Computed values

| formula | space group | theory | density of states within about 0.2 eV of the Fermi energy [states/eV per atom] |
|---|---|---|---|
| Pd5Hf | Cmmm | r2SCAN+rVV10 | 0.363 |